Computed values

- MnSrTeO6 (space group P312, #149): r²SCAN+U electron density-of-states effective mass 6.8 mₑ, conduction band effective density of states Nc at 300 K 4.4e+20 cm⁻³, separation between the lowest conduction band and the next one of the same spin 0.03 eV, effective hole mass 19 mₑ, hole DOS effective mass 10 mₑ, valence band effective density of states Nv at 300 K 8.4e+20 cm⁻³